According to r²SCAN, harmonic, Hf2HgO12Sr3Zr2 (#1) (element: Hg) has a single-axis r.m.s. atomic displacement √⟨u²⟩ of Hg at T = 298 K (r2SCAN meta-GGA) of 0.125 Å.